Relaxed structures from a DFT study of interstitial H near the interface of HfO2/SiO2 on Si0.75Ge0.25(001) strained to Si

They can include metastable forms and reference structures, such as a clean host or a free molecule. Learned potentials proposed many of the starting structures, and made any amorphous part.

A periodic cell (Ge22H5Hf33O130Si100, charge -1), relaxed in r2SCAN:
290
Lattice="10.8885 0 0 0 10.8885 0 1.0626 -0.3853 38.1647" pbc="T T T"
O 2.851 2.764 0.078
O 8.32 8.132 0.121
Si 4.056 3.863 0.218
Si 9.483 9.27 0.192
Si 1.603 1.747 0.328
Si 2.006 7.056 0.289
Si 4.08 9.386 0.266
Si 7.212 6.979 0.397
Si 7.511 1.8 0.481
Si 9.154 3.568 0.476
Ge 2.84 0.053 1.529
Si 0.254 8.14 1.488
Si 8.526 0.051 1.626
Si 5.688 2.776 1.598
Si 3.08 5.507 1.631
Ge 5.598 8.182 1.62
Ge 8.315 5.387 1.721
Ge 0.076 2.755 1.76
Si 4.306 1.374 2.923
Si 9.82 6.788 2.946
Ge 1.569 4.212 2.987
Si 1.532 9.52 2.957
Ge 7.031 9.614 2.957
Si 6.928 4.09 3.123
Si 4.347 6.806 3.099
Si 9.777 1.291 3.165
Ge 2.945 2.735 4.341
Ge 8.415 8.158 4.33
Si 5.626 0.042 4.357
Si 8.357 2.712 4.414
Si 0.213 5.509 4.42
Si 2.924 8.199 4.355
Si 5.663 5.472 4.499
Si 0.272 10.841 4.455
Si 6.987 1.366 5.738
Si 1.579 6.854 5.739
Si 4.3 9.549 5.749
Si 1.603 1.366 5.785
Si 4.271 4.103 5.767
Si 9.747 4.096 5.761
Si 7.056 6.83 5.804
Si 9.755 9.514 5.755
Si 2.982 0.042 7.146
Ge 8.37 -0.001 7.114
Si 0.224 2.732 7.137
Ge 5.623 2.715 7.127
Ge 2.918 5.481 7.141
Si 5.673 8.195 7.143
Si 8.423 5.472 7.15
Ge 11.084 8.147 7.154
Si 9.752 1.367 8.499
Si 1.558 4.102 8.526
Ge 7.013 4.119 8.516
Si 4.331 6.822 8.518
Si 7.025 9.532 8.54
Ge 1.586 9.569 8.519
Si 4.306 1.368 8.57
Si 9.739 6.794 8.579
Si 5.707 0.024 9.912
Si 11.057 0.007 9.885
Ge 8.372 2.693 9.918
Si 2.96 2.792 9.883
Si 11.108 5.438 9.928
Si 5.644 5.468 9.914
Ge 2.979 8.177 9.929
Si 8.381 8.183 9.92
Si 1.564 1.399 11.121
Si 4.323 4.116 11.331
Si 9.717 4.092 11.259
Si 1.579 6.803 11.291
Si 7.001 6.822 11.252
Si 9.721 9.548 11.323
Si 4.388 9.56 11.267
Si 7.02 1.34 11.37
Ge 2.978 0.113 12.489
Ge 11.063 2.649 12.548
Ge 8.347 5.456 12.649
Si 11.121 8.177 12.644
Si 5.676 2.732 12.73
Si 2.983 5.529 12.675
Ge 5.703 8.18 12.712
Si 8.364 -0.021 12.768
Si 1.676 9.584 13.846
Ge 1.563 4.085 13.873
Si 9.754 6.836 14.008
Si 9.786 1.298 14.08
Si 4.3 1.354 14.061
Si 7.003 4.088 14.131
Si 4.255 6.896 14.148
Ge 7.073 9.506 14.289
Si 2.641 2.522 15.227
Si 10.921 5.24 15.223
Si 0.585 0.142 15.297
Si 8.726 2.97 15.32
Si 3.335 8.787 15.299
Si 5.114 10.43 15.331
Si 5.843 5.733 15.419
Si 8.279 7.803 15.559
O 1.589 1.369 15.71
O 9.824 4.116 15.765
O 7.049 6.756 15.787
H 0.779 5.872 16.327
O 3.013 3.35 16.57
H 5.348 -0.052 16.747
O 8.175 2.238 16.669
O 11.282 10.186 16.682
O 2.652 8.717 16.798
O 5.158 5.388 16.858
O 8.954 8.026 16.982
Si 1.383 9.307 17.663
Si 2.524 3.46 18.116
O 6.421 3.492 18.094
Si 7.875 2.765 18.176
O 1.024 4.092 18.226
O 10.005 6.095 18.183
Si 5.301 4.643 18.279
O 0.589 8.062 18.271
Si 9.803 7.831 18.44
O 9.187 3.611 18.627
O 2.604 1.976 18.735
O 3.792 4.268 18.775
Si 10.45 4.688 18.781
H 9.578 9.285 18.763
O 2.014 10.285 18.803
O 7.568 1.515 19.139
O 5.945 5.556 19.46
Si 2.04 0.778 19.64
O 11.405 1.233 20.014
O 8.983 7.466 19.964
O 6.683 10.084 20.164
Si 7.532 0.57 20.435
O 10.7 4.778 20.384
O 9.092 0.254 20.766
O 2.908 0.612 20.997
Si 6.371 5.166 20.975
Si 10.407 1.023 21.237
O 7.817 4.53 21.293
Si 9.185 7.916 21.473
Hf 6.022 8.766 21.453
O 5.258 4.131 21.593
O 6.345 6.621 21.708
O 6.985 1.27 21.783
O 3.237 5.749 21.829
O 10.297 8.955 21.842
Hf 9.721 4.465 21.975
O 10.067 2.414 22.088
O 4.165 8.214 22.082
O 2.807 3.143 22.319
Si 3.863 4.35 22.347
O 1.552 7.711 22.293
O 7.821 8.5 22.291
O 9.368 6.558 22.431
O 11.136 0.292 22.494
Si 3.006 7.177 22.534
O 5.436 10.223 22.731
Hf 3.094 1.031 22.909
O 11.272 4.793 23.326
Hf 0.695 9.23 23.29
O 2.604 9.954 23.439
Hf 7.54 6.589 23.531
Hf 6.552 0.837 23.667
O 4.851 1.911 23.733
O 1.593 1.816 23.936
O 3.819 4.57 24.013
O 6.431 4.953 24.009
Hf 10.43 1.539 24.115
O 8.392 1.94 24.167
O 8.828 4.817 24.177
O 3.313 7.18 24.214
O 5.848 7.566 24.26
Hf 4.436 9.166 24.277
Hf 1.827 3.826 24.35
O 11.443 7.826 24.821
Hf 10.391 6.034 24.87
O 10.623 10.598 24.894
O 8.682 7.432 24.985
O 6.195 10.128 25.053
Hf 7.482 3.57 25.187
Hf 5.006 5.884 25.167
O 3.691 0.309 25.256
O 10.977 3.047 25.436
O 1.339 5.471 25.632
O 6.546 1.646 25.695
Hf 4.506 2.165 25.869
O 2.695 3.006 26.086
O 5.558 3.978 26.133
Hf 2.125 7.299 26.168
O 3.687 8.745 26.189
O 6.668 6.243 26.512
O 3.719 5.994 26.682
O 8.586 9.748 26.691
O 9.775 5.987 26.773
Hf 6.806 -0.262 26.903
Hf 10.505 10.402 26.942
O 1.438 0.753 27.029
Hf 8.27 7.559 26.959
O 1.255 9.099 27.038
O 7.969 3.727 27.086
Hf 3.006 10.448 27.067
O 9.903 1.429 27.205
Hf 0.919 2.693 27.319
O 4.666 0.886 27.53
O 6.464 8.808 27.722
Hf 6.482 4.886 28.066
O 1.91 6.882 28.239
O 9.945 7.925 28.201
O 7.24 1.111 28.351
O 10.367 3.887 28.369
Hf 8.854 2.47 28.54
O 2.208 3.779 28.495
O 4.87 3.663 28.665
Hf 3.352 5.457 28.662
O 8.005 6.134 28.725
Hf 9.94 5.832 28.901
O 5.195 6.378 29.018
O 2.755 9.684 29.037
O 10.6 10.315 29.038
Hf 11.697 8.489 29.139
Hf 5.57 1.854 29.362
O 0.905 1.846 29.525
Hf 5.739 8.314 29.548
O 7.273 3.435 29.575
O 5.383 10.464 29.836
O 3.703 1.48 30.07
O 11.046 6.912 30.284
O 9.253 1.85 30.441
Hf 2.341 2.95 30.362
O 7.359 8.186 30.525
O 2.876 5.099 30.554
Hf 10.877 0.466 30.744
Hf 3.577 10.337 30.685
O 9.515 4.631 30.904
O 4.382 8.446 31.06
O 0.901 9.337 31.051
O 5.833 2.468 31.406
Hf 7.907 3.212 31.553
O 1.926 0.825 31.773
O 1.037 3.658 31.822
Si 10.556 4.473 32.118
Si 7.689 8.382 32.092
O 3.485 3.358 32.235
O 7.053 4.902 32.229
Hf 11.141 7.838 32.29
O 9.862 0.066 32.443
O 2.369 7.187 32.427
O 9.148 7.821 32.365
O 7.439 9.929 32.472
Hf 2.488 5.157 32.618
Si 4.813 2.574 32.675
O 7.788 1.682 32.802
O 11.21 5.784 32.787
O 6.48 7.566 32.911
O 3.195 9.811 32.874
Si 8.389 0.22 33.082
O 4.239 1.095 33.062
O 4.705 5.917 33.103
Hf 4.034 7.925 33.115
Si 2.729 0.448 33.157
O 9.738 3.555 33.221
Si 6.354 5.913 33.241
O 5.427 3.297 34.005
O 11.185 8.696 34.085
O 1.906 0.755 34.477
O 2.418 5.162 34.585
O 8.243 0.034 34.707
O 7.17 5.815 34.655
Si 9.961 3.409 34.877
O 3.399 7.58 34.98
O 11.49 2.863 35.216
O 8.772 2.479 35.423
O 9.62 4.888 35.42
O 9.246 7.447 35.394
O 3.471 2.525 35.486
Si 5.099 2.778 35.529
Si 10.746 8.115 35.514
Si 1.94 1.943 35.588
Si 8.474 6.038 35.608
Si 2.422 6.418 35.599
Si 7.787 1.212 35.712
O 6.175 1.542 35.671
O 11.804 6.95 35.888
O 5.44 3.779 36.774
O 10.808 9.197 36.758
O 1.85 1.256 37.052
O 2.836 5.845 37.069
O 7.861 5.969 37.112
O 8.112 0.745 37.216
H 5.794 9.57 37.221
H 10.721 3.622 37.327
O 4.029 7.9 37.958

A periodic cell (Ge22H5Hf33O130Si100, charge -1), relaxed in r2SCAN:
290
Lattice="10.8885 0 0 0 10.8885 0 1.0626 -0.3853 38.1647" pbc="T T T"
O 2.834 2.772 0.055
O 8.306 8.142 0.104
Si 4.038 3.871 0.219
Si 9.469 9.28 0.198
Si 1.588 1.756 0.326
Si 1.993 7.067 0.295
Si 4.066 9.394 0.273
Si 7.2 6.991 0.401
Si 7.495 1.811 0.488
Si 9.137 3.579 0.481
Ge 2.825 0.064 1.534
Si 0.239 8.149 1.495
Si 8.509 0.059 1.632
Si 5.67 2.786 1.602
Si 3.064 5.514 1.635
Ge 5.585 8.192 1.627
Ge 8.302 5.401 1.727
Ge 0.065 2.767 1.76
Si 4.292 1.385 2.932
Ge 1.556 4.219 2.998
Si 9.807 6.8 2.958
Si 1.519 9.53 2.964
Ge 7.018 9.622 2.97
Si 6.911 4.103 3.126
Si 4.333 6.814 3.105
Si 9.765 1.302 3.168
Ge 8.404 8.169 4.348
Si 5.612 0.054 4.37
Ge 2.934 2.744 4.356
Si 8.341 2.725 4.415
Si 0.201 5.52 4.432
Si 2.911 8.209 4.364
Si 0.259 -0.036 4.462
Si 5.65 5.483 4.509
Si 6.977 1.382 5.747
Si 1.589 1.374 5.797
Si 4.261 4.115 5.783
Si 9.727 4.107 5.769
Si 7.041 6.839 5.822
Si 1.568 6.865 5.754
Si 9.745 9.53 5.771
Si 4.285 9.558 5.763
Ge 8.361 0.018 7.129
Si 0.203 2.74 7.141
Ge 5.618 2.731 7.145
Si 2.968 0.051 7.163
Ge 2.908 5.492 7.159
Si 8.41 5.484 7.171
Si 5.66 8.209 7.161
Ge 11.072 8.16 7.172
Si 9.744 1.379 8.524
Si 1.531 4.107 8.526
Ge 7.006 4.129 8.547
Si 4.325 6.829 8.54
Ge 1.576 9.576 8.548
Si 4.297 1.379 8.582
Si 9.725 6.813 8.601
Si 7.019 9.551 8.553
Si 5.71 0.046 9.928
Si 11.043 0.014 9.919
Si 2.938 2.805 9.875
Si 11.092 5.442 9.939
Si 5.636 5.485 9.946
Si 8.362 8.203 9.945
Ge 8.373 2.707 9.953
Ge 2.97 8.18 9.957
Si 1.557 1.415 11.136
Si 4.296 4.115 11.33
Si 9.689 4.14 11.299
Si 1.559 6.797 11.312
Si 7.007 6.834 11.292
Si 4.389 9.577 11.276
Si 6.992 1.38 11.404
Si 9.694 9.567 11.369
Ge 2.987 0.127 12.499
Ge 11.062 2.69 12.55
Si 5.694 2.822 12.749
Ge 8.283 5.432 12.734
Si 2.99 5.54 12.694
Ge 5.687 8.191 12.739
Si 11.093 8.159 12.665
Si 8.329 0.015 12.821
Si 1.736 9.505 13.812
Ge 1.59 4.073 13.898
Si 4.357 1.361 14.033
Si 9.844 1.294 14.068
Si 9.746 6.815 14.065
Si 7.113 3.946 14.227
Si 4.289 6.871 14.193
Ge 7.046 9.516 14.344
Si 0.638 0.083 15.193
Si 2.692 2.47 15.201
Si 10.983 5.25 15.265
Si 3.318 8.73 15.345
Si 5.915 5.649 15.372
Si 5.07 10.427 15.376
O 1.704 1.247 15.65
Si 8.254 7.805 15.606
O 7.075 6.716 15.865
Si 9.518 2.574 15.954
O 9.93 4.171 15.958
H 0.896 5.942 16.307
O 3.021 3.27 16.582
O 11.219 10.195 16.623
O 8.105 2.263 16.727
H 5.297 -0.03 16.788
O 5.161 5.338 16.814
O 2.507 8.629 16.817
H 10.526 1.998 16.883
O 8.881 8.084 17.118
Si 1.292 9.355 17.631
Si 2.557 3.402 18.117
Si 7.8 2.741 18.229
O 6.387 3.512 18.216
O 10.033 5.944 18.184
O 1.036 3.992 18.255
Si 5.27 4.675 18.261
Si 9.781 7.532 18.35
O 11.216 8.281 18.379
O 9.163 3.523 18.724
O 2.667 1.945 18.793
O 3.765 4.289 18.77
Si 10.474 4.516 18.814
O 1.96 10.286 18.788
O 7.46 1.49 19.174
O 5.887 5.632 19.435
Si 2.039 0.757 19.66
O 9 7.769 19.794
O 11.415 1.249 20.035
O 6.636 10.06 20.156
Si 7.515 0.524 20.437
O 10.711 4.752 20.395
O 9.102 0.208 20.648
Si 6.339 5.197 20.93
O 2.884 0.55 21.027
Si 10.37 1.01 21.213
O 7.785 4.544 21.228
Si 9.164 7.987 21.39
Hf 5.96 8.783 21.465
O 5.243 4.157 21.569
O 6.334 6.653 21.674
O 7.053 1.191 21.829
O 3.204 5.748 21.825
O 10.317 8.951 21.8
Hf 9.675 4.451 21.967
O 9.999 2.399 22.054
O 4.109 8.221 22.06
O 9.287 6.569 22.238
O 7.813 8.553 22.216
O 2.817 3.128 22.315
Si 3.852 4.354 22.334
O 1.509 7.689 22.323
O 11.051 0.28 22.496
Si 2.972 7.173 22.535
O 5.358 10.26 22.74
Hf 3.11 1.018 22.925
O 11.249 4.793 23.304
Hf 0.664 9.231 23.301
Hf 7.543 6.613 23.479
O 2.56 9.946 23.46
Hf 6.543 0.829 23.7
O 4.864 1.937 23.74
O 1.569 1.805 23.901
O 3.809 4.583 23.997
O 6.431 4.985 23.977
Hf 10.408 1.536 24.105
O 8.821 4.851 24.11
O 8.38 1.968 24.174
O 3.307 7.188 24.212
O 5.843 7.592 24.205
Hf 1.815 3.818 24.323
Hf 4.407 9.174 24.285
O 11.425 7.82 24.832
Hf 10.394 6.021 24.88
O 8.69 7.437 24.939
O 10.602 10.599 24.893
Hf 5.003 5.903 25.139
O 6.19 10.123 25.056
O 3.69 0.318 25.233
Hf 7.471 3.592 25.168
O 10.968 3.057 25.416
O 1.344 5.467 25.618
O 6.545 1.654 25.706
Hf 4.504 2.181 25.872
O 2.685 3.003 26.057
O 5.555 3.994 26.093
Hf 2.122 7.301 26.169
O 3.682 8.753 26.193
O 6.666 6.256 26.481
O 3.724 6.003 26.666
O 8.573 9.757 26.679
O 9.756 5.982 26.759
Hf 6.789 -0.258 26.915
Hf 8.266 7.57 26.931
Hf 10.492 10.409 26.945
O 1.428 0.762 27.01
O 1.25 9.109 27.029
O 7.965 3.742 27.062
Hf 2.992 10.458 27.064
O 9.897 1.439 27.196
Hf 0.91 2.702 27.308
O 4.661 0.883 27.517
O 6.464 8.802 27.714
Hf 6.478 4.901 28.045
O 1.911 6.887 28.229
O 9.943 7.93 28.172
O 7.238 1.12 28.349
O 10.361 3.902 28.354
Hf 8.848 2.485 28.533
O 2.21 3.777 28.476
O 4.872 3.661 28.618
Hf 3.349 5.457 28.65
O 7.993 6.157 28.702
Hf 9.925 5.843 28.901
O 5.193 6.377 29.004
O 2.74 9.704 29.03
O 10.587 10.32 29.031
Hf 11.69 8.498 29.134
Hf 5.568 1.869 29.357
O 0.894 1.853 29.506
Hf 5.738 8.313 29.544
O 7.269 3.457 29.558
O 5.383 10.47 29.815
O 3.7 1.493 30.052
O 11.035 6.923 30.268
O 9.248 1.868 30.428
Hf 2.328 2.955 30.355
O 2.874 5.098 30.537
O 7.355 8.19 30.521
Hf 10.87 0.476 30.74
Hf 3.581 10.349 30.677
O 9.508 4.653 30.886
O 4.376 8.455 31.043
O 0.884 9.347 31.043
O 5.82 2.494 31.39
Hf 7.899 3.231 31.549
O 1.918 0.84 31.755
O 1.024 3.671 31.806
Si 10.545 4.488 32.105
Si 7.681 8.39 32.091
O 3.47 3.364 32.226
O 7.044 4.919 32.219
Hf 11.135 7.854 32.298
O 9.85 0.083 32.432
O 2.363 7.197 32.411
O 9.142 7.828 32.357
O 7.433 9.938 32.462
Hf 2.481 5.168 32.615
Si 4.803 2.587 32.667
O 7.772 1.691 32.777
O 11.203 5.797 32.773
O 6.469 7.578 32.906
O 3.182 9.822 32.852
O 4.234 1.099 33.03
Si 8.376 0.234 33.075
Si 2.72 0.461 33.143
O 4.695 5.928 33.09
Hf 4.024 7.935 33.114
O 9.72 3.572 33.202
Si 6.345 5.924 33.239
O 5.416 3.306 33.995
O 11.17 8.713 34.082
O 1.897 0.768 34.46
O 2.411 5.179 34.574
O 7.159 5.826 34.649
O 8.229 0.051 34.697
Si 9.948 3.422 34.867
O 3.385 7.592 34.966
O 11.478 2.873 35.191
O 8.754 2.494 35.398
O 9.61 4.904 35.401
O 9.232 7.46 35.38
O 3.459 2.536 35.461
Si 5.086 2.789 35.527
Si 10.73 8.13 35.516
Si 1.928 1.954 35.58
Si 8.463 6.051 35.609
Si 2.41 6.43 35.599
Si 7.774 1.226 35.711
O 6.162 1.552 35.657
O 11.789 6.959 35.865
O 5.425 3.79 36.768
O 10.799 9.207 36.758
O 1.837 1.267 37.04
O 2.822 5.861 37.064
O 7.853 5.978 37.108
O 8.105 0.765 37.21
H 5.779 9.577 37.226
H 10.689 3.623 37.321
O 4.016 7.908 37.955

A periodic cell (Ge22H5Hf33O130Si100, charge +1), relaxed in r2SCAN:
290
Lattice="10.8885 0 0 0 10.8885 0 1.0626 -0.3853 38.1647" pbc="T T T"
O 2.844 2.78 0.1
O 8.307 8.152 0.148
Si 4.054 3.873 0.215
Si 9.48 9.28 0.193
Si 1.595 1.761 0.321
Si 2.001 7.064 0.284
Si 4.073 9.402 0.272
Si 7.207 6.988 0.394
Si 7.507 1.811 0.476
Si 9.147 3.583 0.477
Ge 2.827 0.069 1.535
Si 0.246 8.146 1.492
Si 8.52 0.063 1.63
Si 5.682 2.785 1.599
Si 3.074 5.515 1.634
Ge 5.588 8.189 1.625
Ge 8.306 5.398 1.73
Ge 0.066 2.764 1.762
Si 4.297 1.387 2.925
Ge 1.558 4.223 2.987
Si 9.811 6.798 2.952
Si 1.519 9.532 2.958
Ge 7.023 9.622 2.959
Si 6.915 4.102 3.126
Si 4.333 6.819 3.103
Si 9.764 1.306 3.17
Ge 2.932 2.744 4.348
Ge 8.406 8.167 4.343
Si 5.611 0.048 4.36
Si 8.344 2.726 4.421
Si 0.2 5.513 4.429
Si 2.906 8.212 4.36
Si 0.258 -0.034 4.459
Si 5.649 5.486 4.502
Si 6.97 1.376 5.737
Si 1.559 6.868 5.745
Si 1.582 1.38 5.792
Si 4.253 4.123 5.771
Si 9.731 4.106 5.773
Si 7.039 6.838 5.814
Si 9.741 9.537 5.765
Si 4.279 9.559 5.754
Ge 8.352 0.019 7.126
Ge 5.602 2.726 7.12
Si 5.651 8.206 7.148
Si 2.96 0.052 7.155
Si 0.204 2.741 7.154
Ge 2.893 5.49 7.151
Si 8.405 5.478 7.164
Ge 11.063 8.156 7.17
Si 9.734 1.375 8.52
Si 1.533 4.117 8.542
Ge 7.003 4.106 8.526
Si 4.318 6.826 8.527
Si 6.999 9.548 8.541
Ge 1.555 9.593 8.536
Si 4.28 1.393 8.565
Si 9.711 6.808 8.593
Si 11.017 0.009 9.922
Si 5.698 0.067 9.899
Si 2.931 2.799 9.892
Si 5.61 5.438 9.911
Si 11.081 5.458 9.943
Ge 2.949 8.155 9.946
Si 8.344 8.202 9.926
Ge 8.36 2.698 9.959
Si 1.51 1.434 11.13
Si 4.299 9.677 11.232
Si 9.679 4.145 11.288
Si 1.542 6.81 11.332
Si 6.967 6.827 11.253
Si 6.99 1.345 11.409
Si 4.298 4.104 11.351
Si 9.668 9.542 11.356
Ge 2.893 0.148 12.524
Ge 5.395 8.051 12.524
Ge 11.036 2.701 12.559
Si 2.961 5.522 12.687
Ge 8.303 5.495 12.715
Si 11.071 8.182 12.678
Si 8.312 -0.042 12.81
Si 5.644 2.728 12.774
Ge 1.568 4.072 13.911
Si 1.607 9.599 13.874
Si 4.272 1.314 14.083
Si 9.754 1.329 14.051
Si 9.73 6.858 14.086
Si 6.971 4.1 14.17
Si 4.19 6.896 14.222
Ge 7.299 9.868 14.825
Si 10.921 5.228 15.244
Si 0.515 0.175 15.316
Si 2.637 2.489 15.257
Si 8.711 2.975 15.338
Si 3.205 8.759 15.353
Si 4.994 10.373 15.407
Si 5.846 5.759 15.461
O 1.546 1.372 15.744
Si 8.283 7.837 15.679
H 7.895 0.009 15.812
O 9.821 4.109 15.786
O 7.05 6.787 15.832
H 0.79 5.85 16.348
O 3.08 3.287 16.591
O 8.188 2.221 16.681
O 11.16 10.234 16.712
H 5.101 -0.048 16.821
O 2.434 8.637 16.817
O 5.127 5.432 16.88
O 8.911 8.008 17.175
Si 1.254 9.364 17.7
O 6.506 3.585 18.044
Si 2.618 3.367 18.146
Si 7.874 2.728 18.193
O 1.093 3.957 18.244
O 10.077 5.881 18.192
Si 5.334 4.671 18.294
Si 9.808 7.46 18.42
O 11.22 8.247 18.412
O 9.257 3.449 18.676
O 2.717 1.891 18.761
O 3.849 4.222 18.793
O 1.963 10.275 18.824
Si 10.537 4.464 18.852
O 7.436 1.508 19.13
O 5.96 5.599 19.459
Si 2.082 0.752 19.703
O 9.011 7.702 19.828
O 0.583 1.282 20.058
O 6.682 10.064 20.143
Si 7.541 0.543 20.418
O 10.764 4.712 20.416
O 9.143 0.266 20.576
O 2.943 0.545 21.043
Si 6.405 5.195 20.974
Si 10.399 1.031 21.22
O 7.85 4.53 21.218
Si 9.206 7.983 21.421
Hf 6.011 8.801 21.488
O 5.299 4.159 21.59
O 6.407 6.663 21.681
O 10.381 8.949 21.745
O 7.093 1.201 21.813
O 3.26 5.746 21.823
Hf 9.722 4.454 22.015
O 4.161 8.217 22.033
O 10.034 2.411 22.065
O 7.87 8.574 22.238
O 2.874 3.125 22.319
O 9.335 6.574 22.269
O 1.561 7.69 22.308
Si 3.902 4.355 22.352
O 11.046 0.272 22.498
Si 3.025 7.175 22.529
O 5.395 10.276 22.743
Hf 3.165 1.023 22.958
O 11.302 4.804 23.313
Hf 0.706 9.224 23.289
Hf 7.588 6.636 23.518
O 2.595 9.943 23.453
Hf 6.591 0.841 23.706
O 4.917 1.951 23.75
O 1.601 1.804 23.891
O 3.85 4.589 24.009
O 6.479 5 23.98
Hf 10.445 1.527 24.126
O 8.869 4.852 24.118
O 8.418 1.973 24.171
O 3.357 7.198 24.205
O 5.886 7.611 24.208
Hf 1.857 3.818 24.338
Hf 4.445 9.187 24.297
O 11.474 7.816 24.82
Hf 10.44 6.023 24.901
O 10.647 10.589 24.896
O 8.744 7.447 24.961
Hf 5.045 5.912 25.146
O 6.229 10.138 25.056
O 3.724 0.327 25.216
Hf 7.509 3.596 25.178
O 11.01 3.062 25.42
O 1.39 5.468 25.631
O 6.591 1.66 25.713
Hf 4.551 2.189 25.888
O 2.726 3 26.061
O 5.594 4.001 26.09
Hf 2.164 7.306 26.173
O 3.722 8.762 26.194
O 6.71 6.257 26.481
O 3.767 6.013 26.67
O 8.61 9.758 26.687
O 9.8 5.981 26.775
Hf 6.826 -0.259 26.924
O 1.461 0.764 27.01
Hf 8.305 7.576 26.954
O 1.286 9.107 27.03
Hf 10.528 10.409 26.952
O 8.003 3.744 27.07
Hf 3.024 10.463 27.067
O 9.93 1.442 27.191
Hf 0.944 2.703 27.319
O 4.697 0.876 27.515
O 6.503 8.799 27.719
Hf 6.515 4.904 28.053
O 1.949 6.889 28.233
O 9.979 7.931 28.186
O 7.272 1.118 28.355
O 10.396 3.899 28.365
Hf 8.882 2.481 28.538
O 2.247 3.775 28.481
O 4.91 3.652 28.61
Hf 3.384 5.457 28.653
O 8.029 6.159 28.711
Hf 9.961 5.84 28.913
O 5.229 6.373 29.009
O 2.774 9.707 29.026
O 10.625 10.321 29.035
Hf 0.839 8.499 29.137
Hf 5.602 1.867 29.362
O 0.927 1.853 29.509
Hf 5.77 8.312 29.549
O 7.302 3.455 29.563
O 5.412 10.466 29.817
O 3.734 1.492 30.059
O 11.073 6.924 30.279
O 9.28 1.867 30.436
Hf 2.36 2.953 30.359
O 2.909 5.099 30.541
O 7.387 8.19 30.527
Hf 10.902 0.476 30.744
Hf 3.61 10.347 30.677
O 9.538 4.653 30.896
O 4.405 8.453 31.05
O 0.925 9.349 31.047
O 5.855 2.489 31.398
Hf 7.931 3.228 31.55
O 1.95 0.845 31.762
O 1.056 3.676 31.811
Si 10.578 4.491 32.112
Si 7.711 8.392 32.096
O 3.503 3.366 32.231
O 7.074 4.915 32.229
Hf 11.163 7.854 32.292
O 9.883 0.078 32.438
O 2.392 7.199 32.42
O 9.171 7.831 32.37
O 7.46 9.94 32.468
Hf 2.513 5.171 32.611
Si 4.834 2.587 32.669
O 7.808 1.695 32.796
O 11.233 5.8 32.784
O 6.498 7.578 32.911
O 3.216 9.825 32.861
Si 8.409 0.232 33.076
Si 2.752 0.463 33.147
O 4.264 1.107 33.054
O 4.722 5.929 33.097
Hf 4.055 7.938 33.112
O 9.755 3.574 33.213
Si 6.371 5.925 33.239
O 5.442 3.311 34.003
O 11.204 8.707 34.09
O 1.926 0.77 34.467
O 2.433 5.173 34.58
O 8.261 0.047 34.703
O 7.182 5.826 34.657
Si 9.975 3.422 34.868
O 3.416 7.591 34.978
O 11.502 2.876 35.216
O 8.788 2.494 35.424
O 9.635 4.899 35.421
O 9.259 7.457 35.405
O 3.486 2.534 35.494
Si 5.112 2.788 35.523
Si 10.76 8.123 35.514
Si 1.952 1.956 35.577
Si 8.487 6.047 35.604
Si 2.437 6.429 35.591
Si 7.802 1.226 35.703
O 6.19 1.556 35.672
O 11.821 6.964 35.897
O 5.445 3.785 36.78
O 10.812 9.203 36.767
O 1.852 1.27 37.048
O 2.849 5.854 37.067
O 7.873 5.974 37.113
O 8.12 0.758 37.214
H 5.79 9.59 37.233
H 10.723 3.648 37.336
O 4.019 7.918 37.977
